Simulation summary

B2 NiGa [Pm3̄m, #221] by revPBE => density of states within about 0.2 eV of the Fermi level 0.450 states/eV per atom, mean Fermi velocity 7.071 10⁵ m/s, Drude plasma energy (mean over directions) 7.007 eV, resistivity times mean free path, ρλ (mean over directions) 7.356 10⁻¹⁶ Ω m²